DFT results

Q: What does r2SCAN+rVV10 give for a neighbouring Fe_Mo + O_S defect pair in a free-standing 2H-MoS2 monolayer (remark: such values missed their lab check)?
A: The (+1/0) charge transition level above the VBM is 0.31 eV, the (+1/0) charge transition level below the CBM is 1.46 eV, the (+1/0) transition level referenced to vacuum is -5.85 eV, the (0/-1) charge transition level above the VBM is 1.24 eV, the (0/-1) charge transition level below the CBM is 0.53 eV and the (0/-1) transition level referenced to vacuum is -4.92 eV.

Q: What does DD-RSH-CAM give for K on Al's site in Al4Sb3As (P-43m) (an ordered alloy) (remark: not converged with the cell's size; spin-orbit coupling matters here, and is left out; a charge may not be stable)?
A: The (+1/0) charge transition level above the VBM is 0.29 eV and the (+1/0) charge transition level below the CBM is 1.18 eV.

Q: What does r2SCAN+rVV10 with HSE06 band edges give for the point defect Mo(Pb) in B1 PbSe (remark: spin-orbit coupling matters here, and is left out; less sure for a partly filled d or f shell; a charge may not be stable; this method missed its lab check)?
A: The (+2/+1) charge transition level above the VBM is 0.03 eV and the (+2/+1) charge transition level below the CBM is 0.69 eV.

Task: estimate the PBEsol on r2SCAN geometries result for interstitial Sr in amorphous BN with sp²-hybridized bonding (averaged over the lowest-energy site in each cell) (remark: not checked against measurements; the glass is a bond-switching model; charge or spin leaves the guest in some cells; a charge between them is left out, as it didn't stay on the guest).
Answer: (+2/0) charge transition level above the VBM 1.07 eV

Q: What does dielectric-dependent range-separated hybrid r2SCAN give for single Cr adatom on a freestanding 1T-PtSe2 monolayer (remark: the same atoms are lower as another defect; such values missed their lab check)?
A: The (+1/0) charge transition level above the VBM is 1.20 eV, the (+1/0) charge transition level below the CBM is 1.28 eV, the (+1/0) transition level referenced to vacuum is -5.25 eV, the (0/-1) charge transition level above the VBM is 1.91 eV, the (0/-1) charge transition level below the CBM is 0.56 eV and the (0/-1) transition level referenced to vacuum is -4.53 eV.

Q: What does r²SCAN give for the F(i)–W(In) center in InGaZnO4 (P2/m) (cation-ordered structure, In site coordinated by 6 O, average distance 2.19 Å, total magnetic moment 0 μB for q = +2 and 1 μB for q = +1, metastable configuration for q = +1) (remark: this method missed its lab check)?
A: The (+2/+1) charge transition level above the VBM is 1.53 eV and the (+2/+1) charge transition level below the CBM is 0.26 eV.

Task: estimate the r²SCAN result for the point defect N(i) in cubic In2O3 (μ_tot(q = +3) = 0 μB, μ_tot(q = +2) = 1 μB) (remark: this method missed its lab check).
Answer: (+3/+2) charge transition level above the VBM 0.25 eV and (+3/+2) charge transition level below the CBM 1.42 eV

Task: estimate the DD-RSH-CAM result for the point defect Ta(i) in Ga3AlP4 (P-43m) (atomically ordered alloy) (remark: a lower state may be missing; spin-orbit coupling matters here, and is left out; less sure for a partly filled d or f shell; a charge may not be stable; this method missed its lab check).
Answer: (+4/+2) charge transition level above the VBM 0.01 eV and (+4/+2) charge transition level below the CBM 2.36 eV

Task: estimate the DD-RSH-CAM result for the point defect Ru(i) in rhombohedral Bi2Te3 (R-3m) (remark: a lower state may be missing; spin-orbit coupling matters here, and is left out; less sure for a partly filled d or f shell; a charge may not be stable; this method missed its lab check).
Answer: (+2/+1) charge transition level above the VBM 0.29 eV and (+2/+1) charge transition level below the CBM 0.41 eV

Q: What does HSE give for the point defect Ag(Zn) in MgZn3Se4 (P-43m) (atomically ordered alloy) (remark: less sure for a partly filled d or f shell; the host's gap may be too narrow)?
A: The (+1/0) charge transition level above the VBM is 0.17 eV, the (+1/0) charge transition level below the CBM is 2.47 eV, the (0/-1) charge transition level above the VBM is 0.54 eV and the (0/-1) charge transition level below the CBM is 2.10 eV.

Q: What does HISS give for the point defect Ni(Mg) in MgO (μ_tot(q = 0) = 2 μB, μ_tot(q = -1) = 1 μB) (remark: this method missed its lab check)?
A: The (0/-1) charge transition level above the VBM is 6.07 eV and the (0/-1) charge transition level below the CBM is 1.74 eV.

Task: estimate the DD-r2SCAN result for Ga on Zr's site in monoclinic ZrO2 (P21/c) (net spin 3 μB at charge +2 and 2 μB at charge +1) (remark: the same atoms are lower as another defect; the host itself traps this carrier about as well).
Answer: (+2/+1) charge transition level above the VBM 0.70 eV and (+2/+1) charge transition level below the CBM 5.31 eV